Calculated properties

crystal; space group; case; functional; remark; result; experiment
rhombohedral Ni2FeTeO6; #146; +2% equibiaxial strain in (0001); PBE; "not the ground state; doubtful"; "DOS near E_F (about ±0.2 eV) 0.239 states/eV per atom; spin polarization ratio near the Fermi energy -89.94 %; largest single-site spin moment (m_max) 3.835 Bohr magnetons; strain-induced change in total energy 7.529 meV per atom"; -
monoclinic MoMnGe2; #4; +2% equibiaxial strain in (001), other strain components zero; LDA; -; "DOS near E_F (about ±0.2 eV) 0.670 states/eV per atom; spin polarization ratio near the Fermi energy 1.87 %; largest single-site spin moment (m_max) 2.443 Bohr magnetons"; -
orthorhombic Ag2AuCo; #25; same cell size and shape as IrAuAg2; LDA; -; "DOS near E_F (about ±0.2 eV) 1.109 states/eV per atom; spin polarization ratio near the Fermi energy -74.08 %; largest single-site spin moment (m_max) 1.809 Bohr magnetons"; -
Cu3Al; Pmmn; -; r2SCAN; -; DOS near E_F (about ±0.2 eV) 0.307 states/eV per atom; -
TiTaAl6; Cmmm; +1.5% biaxial strain in the (001) plane; PBE; -; DOS near E_F (about ±0.2 eV) 0.286 states/eV per atom; -
rhombohedral HfTaCN; #160; -; LDA; -; "DOS near E_F (about ±0.2 eV) 0.291 states/eV per atom; Fermi velocity averaged over the Fermi surface 7.738 10⁵ m/s"; -
tetragonal NiCoSi2; #123; -2.4% equibiaxial strain in (100); LDA; -; "DOS near E_F (about ±0.2 eV) 0.524 states/eV per atom; strain-induced change in total energy 4.149 meV per atom; average of the two in-plane principal stresses (tension taken as positive) -2.113 GPa"; -
fcc copper; -; -; AM05; -; "DOS near E_F (about ±0.2 eV) 0.295 states/eV per atom; Fermi velocity averaged over the Fermi surface 10.99 10⁵ m/s; G_VRH 60.26 GPa; Hill Young's modulus E_H 161.0 GPa; C11 204.2 GPa; C12 143.7 GPa"; shear modulus 48 GPa (bulk), Young's modulus 129.8 GPa (isotropic), C11 168.4 GPa (single crystal, 300 K, adiabatic), C12 123 GPa (fcc, single crystal, 298 K)